Task: estimate the r²SCAN+rVV10 result for ordered Ba2Cd0.5Zn0.5P2 [P21].
Answer: crystal density 4.81 g/cm³, energy relative to competing phases 25 meV/atom and cohesive energy per atom 3.69 eV per atom

Task: estimate the r2SCAN result for F6MgSn2 [P21/c].
Answer: crystal density 3.64 g/cm³ and cohesive energy per atom 4.35 eV per atom

Q: What does r²SCAN+U give for SrNiTeO6 [P312]?
A: The crystal density is 5.17 g/cm³ and the energy relative to competing phases is 2 meV/atom.

Task: estimate the r2SCAN result for CuP2Y [P4/nmm].
Answer: crystal density 5.28 g/cm³, energy relative to competing phases 20 meV/atom, cohesive energy per atom 4.68 eV per atom and total density of states (TDOS) at EF 0.22 per eV per atom

Q: What does r²SCAN+rVV10 give for BaHgS2 [Pmc21]?
A: The crystal density is 5.91 g/cm³, the energy relative to competing phases is 19 meV/atom and the cohesive energy per atom is 3.66 eV per atom.
Experimentally, it has a density of 5.92 g/cm³ (measured density).

Task: estimate the r2SCAN result for CsHMnO [Ima2].
Answer: crystal density 4.50 g/cm³, energy relative to competing phases 18 meV/atom and cohesive energy per atom 3.34 eV per atom

Task: estimate the r²SCAN+rVV10 result for rock-salt TlCl [Fm-3m].
Answer: crystal density 6.18 g/cm³, energy relative to competing phases 38 meV/atom and cohesive energy per atom 3.01 eV per atom
In experiments on it, the density is 6.37 g/cm³ (NaCl structure). In experiments on TlCl (Pm-3m), the cohesive energy is 2.6 eV per atom.

Q: What does r²SCAN+U give for Ca2Ni3Mn2O12 [C2/m]?
A: The crystal density is 4.29 g/cm³ and the energy relative to competing phases is 41 meV/atom.

Q: What does PBE give for Gd3O8Rb3Sr2 [R-3m]?
A: The crystal density is 6.02 g/cm³, the energy relative to competing phases is 28 meV/atom and the cohesive energy per atom is 5.22 eV per atom.

Task: estimate the r²SCAN+U+rVV10 result for CoMnO4Zn2 [Pc].
Answer: crystal density 5.30 g/cm³ and energy relative to competing phases 26 meV/atom

Q: What does r²SCAN+U give for Co2F12Na5 [P-1]?
A: The crystal density is 3.24 g/cm³ and the energy relative to competing phases is 5 meV/atom.

Q: What does PBEsol give for NaO6VW [Cm]?
A: The crystal density is 5.05 g/cm³.

Task: estimate the r2SCAN result for Cu2GeMn2Te4 [Fmm2].
Answer: crystal density 5.52 g/cm³, energy relative to competing phases 131 meV/atom and cohesive energy per atom 3.21 eV per atom

Q: What does r²SCAN+rVV10 give for OTeTi [P4/nmm]?
A: The crystal density is 5.97 g/cm³, the cohesive energy per atom is 5.42 eV per atom and the total density of states (TDOS) at EF is 0.418 per eV per atom.

Q: What does r²SCAN+rVV10 give for ITe2W [Pmmn]?
A: The crystal density is 7.91 g/cm³, the energy relative to competing phases is 74 meV/atom, the cohesive energy per atom is 3.78 eV per atom and the total density of states (TDOS) at EF is 0.36 per eV per atom.

Task: estimate the PBE result for C2CaN2Pt [Imma].
Answer: crystal density 4.71 g/cm³, energy relative to competing phases 206 meV/atom and cohesive energy per atom 6.00 eV per atom